DFT results

rock-salt ZnO (space group Fm$\bar{3}$m), -1.5% uniaxial strain along [111] by r2SCAN -> frequency of the lowest Γ-point optical mode (negative values denote imaginary frequencies) 243.3 cm⁻¹, one-third of the trace of the high-frequency dielectric tensor 4.752, directionally averaged long-wavelength refractive index 2.180, optical anisotropy Δn (n$_{e}$ − n$_{o}$) -0.015; vs measured: unstrained ZnO (P63mc): electronic permittivity = 3.7 (optical frequencies); unstrained ZnO (hexagonal, P63mc): size of the birefringence = 0.016 (at 589 nm); unstrained ZnO (wurtzite, P63mc): refractive index = 2.029 (300 K, one of two principal indices)